Computed values

When carbon interstitial close to the SiO<sub>2</sub>/Si<sub>3</sub>N<sub>4</sub> interface (1.3 Å into the amorphous SiO2 from interface 2, bonded to 1 N + 1 O + 1 Si at charge +2, bonded to 1 O + 2 Si at charge -2) is calculated with HISS (remark: one site in one model; the defect moves or rebonds away from this site; the same calculation in HSE06 missed its lab check), the thermodynamic transition level ε(0/-1) relative to the valence band maximum of amorphous Si<sub>3</sub>N<sub>4</sub> is 3.09 eV.